Relaxed structures from a DFT study of the reaction O-Pd(acac)* + N2H4 → O-Pd(NHNH2)* + Hacac (co-reactant's ligand exchange; following O-H* + Pd(acac)2 → O-Pd(acac)* + Hacac; the grafted Pd is bonded to one O and one OH of the surface) on α-cristobalite SiO2(101) with 4.9 single silanols per nm²

They can include metastable forms, forms that only their symmetry keeps from distorting, and reference structures, such as a clean host or a free molecule. Many lattices were held, and may come from another functional. Learned potentials proposed many of the starting structures, and made any amorphous part.

A slab (5 C, 22 H, 66 O, 1 Pd and 32 Si atoms), relaxed in r2SCAN+rVV10 with the first 40 atoms held:
126
Lattice="12.8567 0 0 -2.0524 12.6918 0 0 0 25" pbc="T T F"
H 7.08 2.814 6
H 3.353 5.987 6
H -0.375 9.16 6
H 8.755 12.333 6
H 1.73 0.184 6.474
H 10.859 3.357 6.474
H 7.132 6.53 6.474
H 3.405 9.703 6.474
O 5.86 1.102 7.332
O 2.133 4.275 7.332
O 11.262 7.448 7.332
O 7.535 10.621 7.332
Si 6.589 2.542 7.355
Si 2.862 5.715 7.355
Si -0.866 8.888 7.355
Si 8.264 12.061 7.355
Si 2.254 0.294 7.843
O 9.266 0.518 7.774
Si 11.383 3.467 7.843
O 5.539 3.691 7.774
Si 7.656 6.64 7.843
O 1.812 6.864 7.774
Si 3.929 9.813 7.843
O 10.942 10.037 7.774
O 0 2.816 7.898
O 9.129 5.989 7.898
O 5.402 9.162 7.898
O 1.675 12.335 7.898
Si 5.232 0.017 8.345
O 2.383 1.84 8.29
Si 1.505 3.19 8.345
O 11.512 5.013 8.29
Si 10.634 6.363 8.345
O 7.785 8.186 8.29
Si 6.907 9.536 8.345
O 4.058 11.358 8.29
O 7.806 2.577 8.414
O 4.078 5.75 8.414
O 0.351 8.923 8.414
O 9.48 12.096 8.414
Si 5.378 4.893 8.85
Si 9.098 1.716 8.854
O 10.408 2.667 8.868
O 6.682 5.846 8.869
Si 1.649 8.067 8.856
O 2.96 9.012 8.866
Si 10.783 11.241 8.858
O -0.773 12.198 8.866
O 5.261 0.702 9.797
O 1.572 3.808 9.837
O 10.65 6.976 9.841
O 6.939 10.161 9.829
O 8.844 1.135 10.342
O 5.17 4.326 10.351
O 1.424 7.517 10.36
O 10.617 10.702 10.375
O 1.911 11.561 11.133
Si 4.649 0.328 11.234
O 0.069 2.119 11.165
Si 0.885 3.513 11.261
O 9.246 5.299 11.303
Si 10.026 6.72 11.306
O 5.542 8.47 11.284
Si 6.314 9.898 11.289
O 3.54 1.452 11.622
O -0.105 4.731 11.616
O 5.281 11.084 11.642
O 9.023 7.931 11.675
Si 9.374 1.296 11.863
Si 5.672 4.489 11.88
Si 1.949 7.684 11.886
Si -1.717 10.893 11.901
O 10.853 0.664 11.972
O 3.424 7.039 12.019
O 7.139 3.861 12.079
O -0.226 10.332 12.104
O 5.842 0.46 12.306
Si 12.356 1.117 12.311
O 9.512 2.854 12.273
O 5.764 6.032 12.343
O 2.086 9.222 12.347
O -1.671 12.457 12.346
O 2.025 3.435 12.423
Si 8.677 4.234 12.393
O 11.212 6.715 12.409
Si 4.95 7.427 12.379
O 7.502 9.928 12.385
Si 1.34 10.665 12.389
Si 3.39 2.623 12.7
O 4.624 3.649 12.803
Si -0.324 5.853 12.767
O 0.937 6.859 12.849
Si 8.832 9.097 12.787
Si 5.036 12.23 12.768
O 8.4 0.485 12.87
O 10.121 10.07 12.855
O 12.432 1.938 13.721
O 1.721 11.467 13.724
O 8.784 4.853 13.889
O 5.166 8.035 13.873
H 4.898 8.947 14.043
H -0.522 4.129 14.142
O 3.263 1.825 14.166
O -0.591 5.094 14.184
H 9.656 5.128 14.196
O 4.653 11.528 14.182
O 8.66 8.482 14.281
H 3.682 11.493 14.291
H 0.215 1.637 14.393
H 7.83 8.022 14.452
Pd 0.404 12.587 14.718
H 3.133 2.377 14.946
O -0.336 10.874 15.276
H 10.273 9.127 15.71
O 1.192 1.02 15.759
H -0.928 8.678 16.146
C -1.307 10.775 16.093
H 11.664 2.024 16.443
C 11.117 9.37 16.366
C 0.284 0.501 16.524
C 10.866 11.839 16.712
C 12.269 1.514 17.2
H 10.784 9.256 17.398
H 10.06 11.564 17.38
H 0.032 2.271 17.685
H 11.605 1.055 17.93

A slab (5 C, 26 H, 2 N, 66 O, 1 Pd and 32 Si atoms), relaxed in r2SCAN+rVV10 with the first 40 atoms held:
132
Lattice="12.8567 0 0 -2.0524 12.6918 0 0 0 25" pbc="T T F"
H 7.08 2.814 6
H 3.353 5.987 6
H -0.375 9.16 6
H 8.755 12.333 6
H 1.73 0.184 6.474
H 10.859 3.357 6.474
H 7.132 6.53 6.474
H 3.405 9.703 6.474
O 5.86 1.102 7.332
O 2.133 4.275 7.332
O 11.262 7.448 7.332
O 7.535 10.621 7.332
Si 6.589 2.542 7.355
Si 2.862 5.715 7.355
Si -0.866 8.888 7.355
Si 8.264 12.061 7.355
Si 2.254 0.294 7.843
O 9.266 0.518 7.774
Si 11.383 3.467 7.843
O 5.539 3.691 7.774
Si 7.656 6.64 7.843
O 1.812 6.864 7.774
Si 3.929 9.813 7.843
O 10.942 10.037 7.774
O 0 2.816 7.898
O 9.129 5.989 7.898
O 5.402 9.162 7.898
O 1.675 12.335 7.898
Si 5.232 0.017 8.345
O 2.383 1.84 8.29
Si 1.505 3.19 8.345
O 11.512 5.013 8.29
Si 10.634 6.363 8.345
O 7.785 8.186 8.29
Si 6.907 9.536 8.345
O 4.058 11.358 8.29
O 7.806 2.577 8.414
O 4.078 5.75 8.414
O 0.351 8.923 8.414
O 9.48 12.096 8.414
Si 10.78 11.244 8.844
Si 9.098 1.717 8.853
O 10.409 2.666 8.868
Si 5.378 4.892 8.855
O 6.682 5.847 8.867
Si 1.65 8.066 8.857
O 2.957 9.016 8.866
O -0.771 12.194 8.869
O 5.31 0.67 9.807
O 1.566 3.792 9.845
O 10.641 6.977 9.843
O 6.941 10.168 9.828
O 8.845 1.136 10.34
O 5.175 4.336 10.359
O 1.437 7.515 10.362
O 10.564 10.699 10.351
Si 4.632 0.399 11.234
O 0.04 2.162 11.223
O 1.826 11.665 11.211
Si 0.897 3.539 11.287
O 9.212 5.324 11.306
Si 10.009 6.735 11.309
O 5.498 8.51 11.272
Si 6.294 9.924 11.28
O 3.593 1.603 11.514
O -0.081 4.779 11.612
O 5.272 11.128 11.612
O 9.022 7.961 11.675
Si 9.358 1.315 11.863
Si 5.65 4.515 11.898
Si 1.932 7.731 11.892
Si 11.09 10.892 11.861
O 10.833 0.669 11.992
O 7.119 3.886 12.113
O 3.402 7.091 12.088
O -0.283 10.317 12.055
Si 12.331 1.141 12.344
O 9.497 2.875 12.257
O 5.756 6.072 12.322
O 2.055 9.284 12.298
O -1.693 12.46 12.329
O 5.78 0.451 12.37
Si 8.661 4.254 12.402
O 11.187 6.718 12.42
Si 4.944 7.464 12.385
O 7.467 9.935 12.393
Si 1.266 10.7 12.405
O 2.017 3.463 12.459
Si 3.389 2.644 12.736
O 4.598 3.714 12.834
Si -0.329 5.885 12.77
Si 8.803 9.113 12.799
Si 5.017 12.244 12.764
O 8.363 0.52 12.864
O 0.903 6.931 12.858
O 10.077 10.116 12.857
O 12.427 1.899 13.776
O 1.488 11.465 13.805
O 8.8 4.865 13.898
O 5.217 8.083 13.87
H 3.552 0.836 14.007
H 4.955 8.998 14.04
O 3.26 1.764 14.109
H -1.194 12.145 14.095
H -0.463 4.154 14.155
O -0.565 5.117 14.188
H 9.683 5.115 14.196
O 4.703 11.491 14.173
O 8.647 8.503 14.293
H 3.751 11.438 14.363
H 7.811 8.054 14.467
H -0.029 1.497 14.582
H 2.124 6.044 15.125
N -1.051 11.961 15.093
Pd 0.378 10.53 15.247
H 3.399 7.277 15.285
O 1.729 9.068 15.331
H 1.944 1.017 15.362
H 10.95 11.52 15.434
N 1.081 0.583 15.704
C 2.491 6.877 15.732
C 1.424 7.928 15.815
C 0.198 7.569 16.399
H 9.93 7.919 16.546
O -0.929 9.669 16.459
H 1.182 0.442 16.705
H 0.089 6.526 16.667
H 2.71 6.484 16.729
C -0.876 8.405 16.682
C 10.73 7.845 17.29
H 10.851 6.806 17.59
H 10.432 8.449 18.15

A slab (5 C, 26 H, 2 N, 66 O, 1 Pd and 32 Si atoms), relaxed in r2SCAN+rVV10 with the first 40 atoms held:
132
Lattice="12.8567 0 0 -2.0524 12.6918 0 0 0 25" pbc="T T F"
H 7.08 2.814 6
H 3.353 5.987 6
H -0.375 9.16 6
H 8.755 12.333 6
H 1.73 0.184 6.474
H 10.859 3.357 6.474
H 7.132 6.53 6.474
H 3.405 9.703 6.474
O 5.86 1.102 7.332
O 2.133 4.275 7.332
O 11.262 7.448 7.332
O 7.535 10.621 7.332
Si 6.589 2.542 7.355
Si 2.862 5.715 7.355
Si -0.866 8.888 7.355
Si 8.264 12.061 7.355
Si 2.254 0.294 7.843
O 9.266 0.518 7.774
Si 11.383 3.467 7.843
O 5.539 3.691 7.774
Si 7.656 6.64 7.843
O 1.812 6.864 7.774
Si 3.929 9.813 7.843
O 10.942 10.037 7.774
O 0 2.816 7.898
O 9.129 5.989 7.898
O 5.402 9.162 7.898
O 1.675 12.335 7.898
Si 5.232 0.017 8.345
O 2.383 1.84 8.29
Si 1.505 3.19 8.345
O 11.512 5.013 8.29
Si 10.634 6.363 8.345
O 7.785 8.186 8.29
Si 6.907 9.536 8.345
O 4.058 11.358 8.29
O 7.806 2.577 8.414
O 4.078 5.75 8.414
O 0.351 8.923 8.414
O 9.48 12.096 8.414
Si 10.78 11.243 8.848
Si 9.098 1.716 8.853
O 10.408 2.667 8.868
Si 5.379 4.893 8.853
O 6.682 5.849 8.866
Si 1.65 8.068 8.858
O 2.958 9.015 8.866
O -0.772 12.193 8.867
O 5.305 0.668 9.808
O 1.566 3.787 9.846
O 10.642 6.981 9.842
O 6.936 10.173 9.824
O 8.848 1.133 10.339
O 5.181 4.339 10.357
O 1.439 7.53 10.37
O 10.567 10.696 10.354
Si 4.624 0.408 11.237
O 1.817 11.673 11.218
O 0.04 2.163 11.25
Si 0.897 3.535 11.289
O 9.209 5.323 11.293
Si 10.002 6.736 11.304
O 5.476 8.529 11.27
Si 6.281 9.938 11.273
O 3.596 1.622 11.513
O -0.08 4.785 11.593
O 5.264 11.145 11.604
O 9.008 7.955 11.672
Si 9.366 1.313 11.862
Si 5.653 4.531 11.895
Si 1.925 7.744 11.903
Si 11.091 10.898 11.868
O 10.837 0.669 11.997
O 7.119 3.902 12.124
O 3.393 7.103 12.112
O -0.287 10.303 12.056
O 9.499 2.876 12.247
O 5.759 6.092 12.308
O 2.043 9.292 12.334
O -1.691 12.453 12.333
O 5.774 0.462 12.372
Si 12.339 1.126 12.369
Si 8.667 4.255 12.395
O 11.178 6.716 12.42
Si 4.94 7.478 12.385
O 7.458 9.944 12.382
Si 1.249 10.714 12.414
O 2.02 3.484 12.46
Si 3.394 2.664 12.736
O 4.595 3.745 12.832
Si -0.335 5.879 12.753
Si 8.791 9.119 12.783
Si 5.014 12.257 12.761
O 8.361 0.529 12.863
O 0.894 6.93 12.865
O 10.077 10.099 12.85
O 12.436 1.866 13.809
O 1.476 11.499 13.802
O 8.834 4.868 13.89
O 5.228 8.092 13.871
H 3.578 0.874 14.026
H 4.95 9.002 14.048
O 3.289 1.803 14.116
H -0.456 4.131 14.134
O -0.579 5.093 14.166
H 9.736 5.06 14.174
O 4.701 11.497 14.167
O 8.608 8.508 14.279
H 7.751 8.094 14.439
H 3.751 11.458 14.363
H -1.524 11.621 14.428
H -0.031 1.356 14.572
H 2.294 6.025 14.974
H 1.854 0.806 15.054
Pd 0.504 10.545 15.303
H 3.59 7.158 15.438
O 1.94 9.01 15.448
N -1.104 11.687 15.353
N 1.083 0.389 15.584
C 2.615 6.763 15.718
C 1.595 7.856 15.778
H 9.998 8.092 16.024
H 0.087 6.377 16.157
C 0.26 7.446 16.176
C -0.806 8.203 16.521
H -1.464 10.11 16.51
H 1.27 0.535 16.57
H 2.672 6.241 16.677
H 10.665 6.6 16.714
O -0.662 9.549 16.699
C 10.687 7.687 16.778
H 10.333 8.005 17.763

A slab (5 C, 26 H, 2 N, 66 O, 1 Pd and 32 Si atoms), relaxed in r2SCAN+rVV10 with the first 40 atoms held:
132
Lattice="12.8567 0 0 -2.0524 12.6918 0 0 0 25" pbc="T T F"
H 7.08 2.814 6
H 3.353 5.987 6
H -0.375 9.16 6
H 8.755 12.333 6
H 1.73 0.184 6.474
H 10.859 3.357 6.474
H 7.132 6.53 6.474
H 3.405 9.703 6.474
O 5.86 1.102 7.332
O 2.133 4.275 7.332
O 11.262 7.448 7.332
O 7.535 10.621 7.332
Si 6.589 2.542 7.355
Si 2.862 5.715 7.355
Si -0.866 8.888 7.355
Si 8.264 12.061 7.355
Si 2.254 0.294 7.843
O 9.266 0.518 7.774
Si 11.383 3.467 7.843
O 5.539 3.691 7.774
Si 7.656 6.64 7.843
O 1.812 6.864 7.774
Si 3.929 9.813 7.843
O 10.942 10.037 7.774
O 0 2.816 7.898
O 9.129 5.989 7.898
O 5.402 9.162 7.898
O 1.675 12.335 7.898
Si 5.232 0.017 8.345
O 2.383 1.84 8.29
Si 1.505 3.19 8.345
O 11.512 5.013 8.29
Si 10.634 6.363 8.345
O 7.785 8.186 8.29
Si 6.907 9.536 8.345
O 4.058 11.358 8.29
O 7.806 2.577 8.414
O 4.078 5.75 8.414
O 0.351 8.923 8.414
O 9.48 12.096 8.414
Si 10.781 11.243 8.847
Si 9.097 1.716 8.852
O 10.408 2.665 8.868
Si 5.379 4.893 8.855
O 6.682 5.849 8.866
Si 1.65 8.066 8.855
O 2.956 9.015 8.866
O -0.773 12.196 8.868
O 5.297 0.686 9.802
O 1.564 3.797 9.842
O 10.643 6.983 9.841
O 6.94 10.167 9.828
O 8.839 1.129 10.335
O 5.187 4.333 10.357
O 1.433 7.502 10.354
O 10.586 10.691 10.356
Si 4.634 0.416 11.238
O 1.842 11.673 11.203
O 0.049 2.185 11.256
Si 0.907 3.561 11.291
O 9.234 5.326 11.312
Si 10.021 6.742 11.311
O 5.505 8.517 11.287
Si 6.299 9.93 11.284
O 3.592 1.611 11.546
O -0.077 4.798 11.608
O 5.278 11.136 11.614
O 9.033 7.967 11.682
Si 9.369 1.303 11.853
Si 5.672 4.517 11.893
Si 1.948 7.718 11.877
Si -1.735 10.896 11.865
O 10.842 0.643 11.96
O 7.141 3.887 12.106
O 3.414 7.065 12.056
O -0.254 10.313 12.064
O 9.519 2.864 12.241
Si 12.335 1.126 12.329
O 5.783 6.076 12.31
O 2.091 9.274 12.262
O -1.667 12.464 12.312
O 5.798 0.472 12.358
Si 8.685 4.245 12.398
O 11.201 6.74 12.419
Si 4.948 7.454 12.381
O 7.482 9.947 12.389
Si 1.304 10.688 12.39
O 2.032 3.505 12.455
Si 3.393 2.674 12.754
O 4.62 3.725 12.833
Si -0.32 5.901 12.769
Si 8.817 9.126 12.797
Si 5.023 12.254 12.764
O 8.381 0.517 12.868
O 0.919 6.936 12.859
O 10.093 10.131 12.863
O 12.429 1.834 13.793
O 1.567 11.436 13.792
O 8.837 4.84 13.9
O 5.182 8.05 13.88
H 3.627 0.958 14.12
O 3.225 1.843 14.146
H 4.886 8.951 14.066
H -0.64 12.622 14.133
H -0.405 4.183 14.188
O -0.578 5.135 14.186
H 9.726 5.071 14.195
O 4.69 11.512 14.173
O 8.663 8.535 14.3
H 3.732 11.448 14.333
H 12.306 1.209 14.541
H 7.835 8.073 14.478
H 10.343 11.494 14.748
H 3.018 7.027 15.022
N -0.732 12.285 15.094
Pd 0.398 10.598 15.228
O 1.6 9.015 15.285
N 10.703 12.222 15.37
H 1.758 5.859 15.518
H 1.704 0.341 15.672
C 2.245 6.807 15.756
C 1.234 7.913 15.809
H 10.624 11.809 16.298
C 0.002 7.663 16.436
O -0.954 9.851 16.473
H -0.181 6.64 16.739
H 2.718 6.704 16.738
H 9.781 8.251 16.657
C -0.993 8.592 16.727
C 10.592 8.147 17.384
H 10.643 7.112 17.718
H 10.363 8.798 18.231

A slab (5 C, 26 H, 2 N, 66 O, 1 Pd and 32 Si atoms), relaxed in r2SCAN+rVV10 with the first 40 atoms held:
132
Lattice="12.8567 0 0 -2.0524 12.6918 0 0 0 25" pbc="T T F"
H 7.08 2.814 6
H 3.353 5.987 6
H -0.375 9.16 6
H 8.755 12.333 6
H 1.73 0.184 6.474
H 10.859 3.357 6.474
H 7.132 6.53 6.474
H 3.405 9.703 6.474
O 5.86 1.102 7.332
O 2.133 4.275 7.332
O 11.262 7.448 7.332
O 7.535 10.621 7.332
Si 6.589 2.542 7.355
Si 2.862 5.715 7.355
Si -0.866 8.888 7.355
Si 8.264 12.061 7.355
Si 2.254 0.294 7.843
O 9.266 0.518 7.774
Si 11.383 3.467 7.843
O 5.539 3.691 7.774
Si 7.656 6.64 7.843
O 1.812 6.864 7.774
Si 3.929 9.813 7.843
O 10.942 10.037 7.774
O 0 2.816 7.898
O 9.129 5.989 7.898
O 5.402 9.162 7.898
O 1.675 12.335 7.898
Si 5.232 0.017 8.345
O 2.383 1.84 8.29
Si 1.505 3.19 8.345
O 11.512 5.013 8.29
Si 10.634 6.363 8.345
O 7.785 8.186 8.29
Si 6.907 9.536 8.345
O 4.058 11.358 8.29
O 7.806 2.577 8.414
O 4.078 5.75 8.414
O 0.351 8.923 8.414
O 9.48 12.096 8.414
Si 9.109 1.723 8.847
O 10.409 2.679 8.864
Si 5.377 4.889 8.856
O 6.678 5.848 8.866
Si 1.65 8.07 8.857
O 2.959 9.015 8.867
Si 10.774 11.236 8.851
O -0.774 12.187 8.868
O 5.282 0.625 9.835
O 1.551 3.843 9.82
O 10.681 7.011 9.819
O 6.892 10.161 9.837
O 5.185 4.294 10.348
O 10.509 10.655 10.331
O 8.94 1.159 10.351
O 1.446 7.535 10.373
O 0.109 2.155 11.198
O 9.166 5.366 11.191
Si 9.986 6.762 11.245
Si 4.625 0.378 11.285
Si 0.896 3.571 11.263
O 5.475 8.535 11.344
Si 6.267 9.95 11.308
O 1.816 11.647 11.308
O 3.586 1.587 11.56
O -0.125 4.777 11.607
O 8.976 7.973 11.573
O 5.279 11.173 11.673
Si 11.063 10.842 11.843
Si 9.438 1.416 11.869
Si 5.647 4.495 11.889
Si 1.901 7.737 11.913
O -0.326 10.2 11.937
O 10.897 0.788 12.137
O 7.137 3.918 12.136
O 9.56 2.986 12.228
O 3.37 7.109 12.156
O -1.663 12.411 12.209
Si 12.461 1.116 12.342
Si 8.678 4.332 12.344
O 5.735 6.066 12.252
O 5.788 0.46 12.412
O 2.049 3.563 12.398
O 11.132 6.738 12.39
Si 4.922 7.449 12.416
O 1.997 9.269 12.408
O 7.463 9.976 12.397
Si 1.149 10.675 12.441
Si 3.358 2.666 12.744
Si -0.392 5.893 12.748
Si 8.761 9.077 12.739
O 8.38 0.679 12.837
O 4.62 3.683 12.843
O 10.044 10.057 12.835
Si 5.085 12.337 12.781
O 0.861 6.915 12.861
O -0.128 1.819 13.794
O 8.911 5.039 13.802
O 5.103 8.021 13.932
O 1.17 11.415 13.859
H 3.198 0.911 14.135
O 3.042 1.873 14.131
H 9.824 5.001 14.124
O 8.408 8.323 14.141
H 0.761 1.68 14.156
O -0.733 5.157 14.165
H 8.689 7.402 14.221
H 6.01 8.208 14.213
O 4.959 11.609 14.226
H -0.389 4.26 14.274
H 8.868 11.882 14.405
H 1.86 8.436 14.674
H 2.968 10.646 14.882
H 3.836 9.283 15.045
H 4.923 12.158 15.012
O -1.393 11.441 15.13
Pd 0.227 10.284 15.272
N 1.878 9.109 15.444
C 9.215 12.049 15.431
H 11.589 0.397 15.488
N 3.114 9.846 15.495
C 10.371 11.133 15.712
H 8.383 11.869 16.111
H 1.758 8.598 16.316
O -0.537 9.044 16.608
C 10.152 10.031 16.552
C 11.085 9.076 16.946
H 9.145 9.907 16.928
H 10.863 7 17.341
C 10.673 7.95 17.849
H 9.623 8.009 18.127
H 11.291 7.96 18.751

A slab (5 C, 26 H, 2 N, 66 O, 1 Pd and 32 Si atoms), relaxed in r2SCAN+rVV10 with the first 40 atoms held:
132
Lattice="12.8567 0 0 -2.0524 12.6918 0 0 0 25" pbc="T T F"
H 7.08 2.814 6
H 3.353 5.987 6
H -0.375 9.16 6
H 8.755 12.333 6
H 1.73 0.184 6.474
H 10.859 3.357 6.474
H 7.132 6.53 6.474
H 3.405 9.703 6.474
O 5.86 1.102 7.332
O 2.133 4.275 7.332
O 11.262 7.448 7.332
O 7.535 10.621 7.332
Si 6.589 2.542 7.355
Si 2.862 5.715 7.355
Si -0.866 8.888 7.355
Si 8.264 12.061 7.355
Si 2.254 0.294 7.843
O 9.266 0.518 7.774
Si 11.383 3.467 7.843
O 5.539 3.691 7.774
Si 7.656 6.64 7.843
O 1.812 6.864 7.774
Si 3.929 9.813 7.843
O 10.942 10.037 7.774
O 0 2.816 7.898
O 9.129 5.989 7.898
O 5.402 9.162 7.898
O 1.675 12.335 7.898
Si 5.232 0.017 8.345
O 2.383 1.84 8.29
Si 1.505 3.19 8.345
O 11.512 5.013 8.29
Si 10.634 6.363 8.345
O 7.785 8.186 8.29
Si 6.907 9.536 8.345
O 4.058 11.358 8.29
O 7.806 2.577 8.414
O 4.078 5.75 8.414
O 0.351 8.923 8.414
O 9.48 12.096 8.414
Si 9.108 1.722 8.847
O 10.409 2.679 8.865
Si 5.376 4.889 8.856
O 6.679 5.848 8.867
Si 1.65 8.069 8.855
O 2.96 9.014 8.867
Si 10.776 11.236 8.851
O -0.775 12.19 8.867
O 5.305 0.655 9.821
O 1.535 3.831 9.826
O 10.666 7.006 9.824
O 6.895 10.149 9.844
O 8.939 1.15 10.348
O 5.179 4.299 10.35
O 10.524 10.652 10.332
O 1.441 7.53 10.366
Si 4.606 0.372 11.244
O 0.086 2.158 11.234
O 9.162 5.348 11.196
O 1.787 11.644 11.159
Si 0.882 3.569 11.274
Si 9.973 6.749 11.25
Si 6.262 9.934 11.311
O 5.482 8.513 11.352
O 3.572 1.58 11.534
O -0.129 4.782 11.62
O 8.956 7.956 11.588
O 5.264 11.151 11.671
Si 11.073 10.838 11.846
Si 9.428 1.391 11.871
Si 5.636 4.48 11.895
Si 1.893 7.743 11.906
O -0.313 10.203 11.96
O 10.884 0.761 12.15
O 7.127 3.905 12.136
O 9.542 2.96 12.237
O 3.357 7.101 12.152
O -1.663 12.404 12.22
Si 8.669 4.313 12.349
O 5.718 6.047 12.28
O 2.032 9.294 12.346
O 5.742 0.402 12.402
Si 12.445 1.101 12.366
O 2.04 3.555 12.403
O 11.114 6.733 12.397
Si 4.907 7.433 12.419
O 7.45 9.965 12.415
Si 1.184 10.703 12.354
Si 3.344 2.644 12.734
Si 8.762 9.075 12.743
O 8.365 0.639 12.825
O 4.612 3.655 12.839
Si -0.396 5.907 12.754
O 0.84 6.945 12.848
O 10.047 10.049 12.827
Si 5.051 12.321 12.776
O 1.324 11.536 13.711
O -0.162 1.755 13.84
O 8.899 5.016 13.807
O 5.059 8.023 13.936
H 3.22 0.871 14.086
O 3.014 1.827 14.1
H 9.81 4.978 14.134
H 0.743 1.656 14.178
O -0.724 5.18 14.179
H 5.963 8.203 14.226
O 8.432 8.349 14.168
H -0.363 4.293 14.301
H 8.731 7.436 14.269
O 4.879 11.699 14.276
H 2.914 9.327 14.351
H 5.686 11.645 14.794
H 9.551 11.906 14.813
N 2.787 9.798 15.248
H 3.347 10.649 15.186
O -1.018 11.095 15.185
Pd 0.84 10.384 15.288
H 8.757 10.556 15.682
C 9.558 11.298 15.717
H 3.814 8.224 15.895
C 10.889 10.62 15.884
N 3.299 8.988 16.326
H 9.377 11.95 16.578
H 2.485 8.597 16.795
O 0.473 9.131 16.782
C 10.982 9.562 16.803
C -0.716 8.896 17.198
H 10.058 9.252 17.275
H -0.517 6.847 17.719
C -0.8 7.786 18.205
H 11.058 7.683 18.624
H -0.08 7.964 19.008

A slab (5 C, 26 H, 2 N, 66 O, 1 Pd and 32 Si atoms), relaxed in r2SCAN+rVV10 with the first 40 atoms held:
132
Lattice="12.8567 0 0 -2.0524 12.6918 0 0 0 25" pbc="T T F"
H 7.08 2.814 6
H 3.353 5.987 6
H -0.375 9.16 6
H 8.755 12.333 6
H 1.73 0.184 6.474
H 10.859 3.357 6.474
H 7.132 6.53 6.474
H 3.405 9.703 6.474
O 5.86 1.102 7.332
O 2.133 4.275 7.332
O 11.262 7.448 7.332
O 7.535 10.621 7.332
Si 6.589 2.542 7.355
Si 2.862 5.715 7.355
Si -0.866 8.888 7.355
Si 8.264 12.061 7.355
Si 2.254 0.294 7.843
O 9.266 0.518 7.774
Si 11.383 3.467 7.843
O 5.539 3.691 7.774
Si 7.656 6.64 7.843
O 1.812 6.864 7.774
Si 3.929 9.813 7.843
O 10.942 10.037 7.774
O 0 2.816 7.898
O 9.129 5.989 7.898
O 5.402 9.162 7.898
O 1.675 12.335 7.898
Si 5.232 0.017 8.345
O 2.383 1.84 8.29
Si 1.505 3.19 8.345
O 11.512 5.013 8.29
Si 10.634 6.363 8.345
O 7.785 8.186 8.29
Si 6.907 9.536 8.345
O 4.058 11.358 8.29
O 7.806 2.577 8.414
O 4.078 5.75 8.414
O 0.351 8.923 8.414
O 9.48 12.096 8.414
Si 5.379 4.895 8.842
Si 9.098 1.716 8.85
O 10.404 2.67 8.869
O 6.682 5.85 8.869
Si 1.65 8.069 8.857
O 2.961 9.013 8.865
Si 10.786 11.241 8.862
O -0.773 12.199 8.864
O 5.276 0.722 9.778
O 1.569 3.795 9.846
O 6.913 10.169 9.831
O 10.622 6.954 9.85
O 8.848 1.127 10.338
O 5.188 4.315 10.337
O 1.434 7.529 10.364
O 10.636 10.704 10.382
O 1.878 11.639 11.143
Si 4.601 0.416 11.201
O -0.006 2.168 11.17
Si 0.876 3.525 11.277
Si 9.994 6.757 11.322
O 5.518 8.511 11.32
Si 6.298 9.932 11.3
O 9.138 5.373 11.377
O 3.527 1.578 11.512
O -0.078 4.785 11.607
O 9.028 8.003 11.661
O 5.261 11.119 11.665
Si 9.363 1.326 11.857
Si 5.619 4.5 11.876
Si 1.935 7.73 11.894
Si -1.707 10.934 11.911
O 10.824 0.684 12.026
O 3.406 7.073 12.065
O 9.485 2.896 12.226
O 7.074 3.834 12.174
O -0.217 10.385 12.151
O 5.822 0.552 12.261
Si 12.337 1.154 12.331
O 5.764 6.051 12.302
O 2.095 9.277 12.321
O -1.678 12.504 12.316
Si 8.623 4.247 12.417
O 11.18 6.722 12.417
Si 4.941 7.439 12.393
O 7.493 9.986 12.385
Si 1.354 10.727 12.409
O 1.961 3.393 12.479
Si 4.992 12.295 12.741
Si 3.346 2.594 12.769
O 4.554 3.709 12.796
Si -0.332 5.887 12.766
Si 8.828 9.157 12.787
O 8.342 0.572 12.876
O 0.901 6.932 12.854
O 10.117 10.124 12.864
O 1.795 11.504 13.739
O 12.41 1.946 13.752
H 6.372 2.208 13.752
O 5.202 7.991 13.906
O 8.721 4.756 13.964
H 4.826 8.846 14.145
O 3.471 1.813 14.163
H -0.427 4.178 14.177
O -0.61 5.129 14.179
H 3.576 11.576 14.212
O 4.558 11.721 14.2
H 9.584 5.058 14.274
O 8.631 8.523 14.269
H 0.286 1.736 14.364
H 7.751 8.172 14.454
H 4.928 1.911 14.579
Pd 2.563 0.044 14.706
N 6.002 2.115 14.705
H 6.451 1.314 15.152
H 7.051 3.743 15.199
H 5.43 3.925 15.223
O -0.304 11.041 15.274
N 6.183 3.301 15.504
O 1.301 1.197 15.719
H 10.317 9.33 15.689
C -1.257 10.967 16.111
H -0.923 8.865 16.231
C 11.122 9.576 16.389
C 0.415 0.707 16.52
H 11.821 2.255 16.458
C -1.886 12.053 16.747
C 12.443 1.752 17.205
H 10.727 9.487 17.402
H 10.184 11.812 17.451
H 0.239 2.508 17.646
H 11.797 1.324 17.971
